First-principles data

* Sn solute at the fcc Ir Σ3 (112)[1-10] STGB, dopant on Ir site, 2.76 dopant atoms/nm²: PBEsol + Landauer transport (remark: the same calculation in r2SCAN missed its lab check on pure metals' clean boundaries; may not be converged) segregation-induced change in GB specific resistance 0.146 fΩ m², resistance-area product 0.708 fΩ m², average probability of electron reflection 58.7 %, area-normalised Landauer conductance, G/A 0.8284 ×10¹⁵ S/m²
* S at the (114)[1-10] Σ9 STGB of fcc Rh, dopant on Rh site, 3.26 dopant atoms/nm²: LAK + Landauer transport (remark: the same calculation in r2SCAN missed its lab check on pure metals' clean boundaries; the solute changed the boundary's structure; may not be converged) segregation-induced change in GB specific resistance 0.141 fΩ m², resistance-area product 0.540 fΩ m², average probability of electron reflection 56.3 %, area-normalised Landauer conductance, G/A 1.043 ×10¹⁵ S/m²